First-principles data

formula, space group, method, remark, calculated direct band gap [eV]
Cd2Zn4S2TeSe3, C2, GLLB-SC, -, 1.809
CaNiSe2, Cmcm, HSEsol, doubtful, 0.586